First-principles data

Cu1 Ge5 O14 Pb3 (C2/c); DFT (r2SCAN); electron density of states mass: 7.4 m_e; effective density of conduction states at 300 K: 5e+20 per cm³; distance to the next conduction band of its spin: 0.00 eV; distance to the conduction bottom of the other spin: 0.94 eV; hole mass: 9.3 m_e; hole density of states mass: 5.7 m_e
ordered Ba0.5Sr0.5Hf0.5Zr0.5O3 (F-43m); r2SCAN shifted to the HSE06 gap; refractive index at long wavelengths: 2.00; electronic permittivity: 3.98; refractive index at 589 nm: 2.03; Abbe number: 39; onset of direct absorption at 1 per μm: 5.25 eV; calculated onset above band gap: 0.26 eV
Cu2 Zn4 Zr3 (Cccm); DFT (r2SCAN); states at the Fermi level: 0.73 per eV per atom
Al1 F6 K1 Mg1 (Imma); DFT (r2SCAN); energy above hull: 10 meV/atom; cohesive energy: 4.98 eV/atom; density: 2.78 g/cm³
As2 Ga1 Na2 (C2/m); DFT (r2SCAN); plasma frequency: 1.18 eV; rms Fermi velocity: 2.82 ×10⁵ m/s; resistivity times mean free path: 115 ×10⁻¹⁶ Ω m²; lowest plasma frequency: 0.52 eV; highest plasma frequency: 1.88 eV; resistivity times mean free path along best axis: 48.7 ×10⁻¹⁶ Ω m²
Ba1 Rh1 Sb2 (Cmcm); r2SCAN+rVV10; mean Bader charge (Ba): 1.26 e; mean Bader charge (Rh): -0.74 e; mean Bader charge (Sb): -0.26 e
Cl6 Hg3 Se2 U1 (C2/m); r2SCAN+rVV10; magnetic moment: 0.17 μB per atom
C18H8O2S2 (P2_1/c); r2SCAN+rVV10; electron effective mass: 1.30 electron masses
CsLiMnTe2 (I-4m2); hybrid DFT (HSE06); calculated least direct gap: 3.11 eV; calculated band gap with spin-orbit coupling: 2.72 eV
Ni7 O24 P6 (P-1); r2SCAN+U; volume: 10.6 Å³ per atom
Al1 As6 Nb3 O24 (R3); DFT (r2SCAN); volume: 15.0 Å³ per atom
Al1 K2 O4 Sc1 (I-4); DFT (r2SCAN); energy above hull: 66 meV/atom; cohesive energy: 5.44 eV/atom; density: 2.77 g/cm³